Simulation summary

With DFT-r2SCAN, we obtain for an O atom (bonded to 3 Ga; 3.54 Å from the defect) at an O vacancy holding one H (charge -1; as H on metal; the missing O was bonded to 3 Ga; nearest metals Ga at 1.4 Å, Ga at 1.7 Å, Ga at 2.1 Å, Ga at 3.1 Å and Ga at 3.5 Å) in amorphous form of Ga2O3 (remark: such values missed their lab check; a learned potential made the glass; metals trap two of the electrons) a ¹⁷O NMR quadrupolar coupling parameter C_Q of 5.32 MHz and a quadrupolar asymmetry of 0.79.

With HISS, we obtain for H interstitial near the SiO2–Ge(001) interface (2.4 Å into the amorphous SiO2 from interface 2, bonded to 1 O at charge +1, bonded to 1 H at charge -1, Fermi level at the VBM of Ge, against H2 molecules) (remark: one site in one model; its depth differs with its charge; not checked against measurements) a defect formation energy in charge state +1 of -0.26 eV.

With G0W0@ωB97X-D3(BJ)//ωB97X-D3(BJ), we obtain for gaseous SiH2(iPr) (name: dihydrido(isopropyl)silicon) (remark: not checked against measurements) a binding energy of occupied level 1 counted down from the HOMO, degenerate levels counted once of 8.3 eV, a binding energy of occupied level 2 counted down from the HOMO, degenerate levels counted once of 10.7 eV, a binding energy of occupied level 3 counted down from the HOMO, degenerate levels counted once of 10.9 eV, a binding energy of occupied level 4 counted down from the HOMO, degenerate levels counted once of 12.1 eV, a binding energy of occupied level 5 counted down from the HOMO, degenerate levels counted once of 12.3 eV and a binding energy of occupied level 6 counted down from the HOMO, degenerate levels counted once of 12.5 eV.

With CCSD(T)//ωB97X-D3(BJ), we obtain for the gas-phase dissociative ionization e⁻ + AlMe2(NHtBu) → AlMe(NHtBu) + CH3⁺ + 2 e⁻ (remark: not checked against measurements) a 0 K thermochemical threshold energy of 13.36 eV.

Calculations on an In atom (bonded to 6 O at 2.08 to 2.54 Å) in amorphous InGaZnO_x (In/Ga/Zn molar ratio 2/3/1) (pristine structure from quench run 7) with HSE06 on r2SCAN geometries (remark: such values missed their lab check, which had only other elements; a learned potential made the glass) yield a C_Q(¹¹⁵In) of 304 MHz.

With PBEsol on HSE06 geometries, we obtain for the La_Hf–Sc_Hf pair in monoclinic HfO2 (charge -1, spin 1/2, about C1 symmetry, nucleus: Sc with 7 O at 2.03 to 2.63 Å, part of the defect, 2.04 Å from the atom with the most spin) (remark: not checked against measurements; this charge is never the stable one) a nuclear quadrupole coupling constant of ⁴⁵Sc of 13.2 MHz.

Calculations on the gas-phase adduct of Hf(NH2)I3 with NH3 preceding protonolysis to Hf(NH2)2I2 and HI (S = 0) with ωB97M-V//ωB97X-D3(BJ) (remark: not checked against measurements) yield a H − H(separated reactants) at 298 K of -93.9 kJ mol⁻¹.

With DFT-r2SCAN, we obtain for cleavage fracture on a (10-10) plane decorated with F_N substitutional defects in TaN (space group P-6m2) (WC structure type, 2.95 F/nm² = 1 per 4 primitive 2D cells, no net cell charge, interplanar spacing at the cut 1.70 Å, terminations N and Ta on the two faces) (remark: r2SCAN probably overstates the clean faces' magnetism) a rigid decohesion energy at an opening of 0.25 Å of 0.522 J m-2, a rigid decohesion energy at an opening of 0.45 Å of 1.350 J m-2, a rigid decohesion energy at an opening of 0.54 Å of 1.759 J m-2, a rigid decohesion energy at an opening of 0.65 Å of 2.258 J m-2, a rigid decohesion energy at an opening of 0.9 Å of 3.218 J m-2 and a rigid decohesion energy at an opening of 1.4 Å of 4.028 J m-2.

Calculations on gallium diffusing by the vacancy mechanism in ZrB2 (space group P6/mmm) (substitutional on the Zr site, paired with V_Zr) with PBEsol on r2SCAN geometries (remark: not checked against measurements; may not be converged with the cell's size) yield an Eb(solute–vacancy), with Eb > 0 for attraction of 0.27 eV.

With DFT-r2SCAN, we obtain for N diffusion along the coincidence interface of Mo(110) with N-terminated wurtzite AlN(000-1) (matched at 6:5 surface cells, rotated by 19.5°, AlN strained by 1.4% and -0.6%) (remark: this method missed its lab check; an idealized interface) an energy change on segregation from the lowest-energy site in bulk Mo (negative if energetically favourable) of -1.62 eV.

With rev-vdW-DF2, we obtain for the reaction Si3H8* → SiH3SiH2* + SiH3* on Si-terminated NiSi2(111) precovered with 15.6 Ni per nm² (1.15 nm² cell) (remark: this method missed its lab check on clean surfaces' barriers; the barrier may be far too high, as the path may not begin at the reactant's lowest pose; the saddle is mainly another motion than the bond's breaking; it binds differently on the clean surface) a ΔETS relative to the clean surface (gas-phase reference for both) of -2.88 eV.

With ωB97X-D3(BJ), we obtain for the transition state of the gas-phase protolysis MoCl3I + HI → MoCl2I2 + HCl (triplet path) a bond-forming H···Cl distance of 1.38 Å and a MBO of the forming H–Cl bond of 0.71.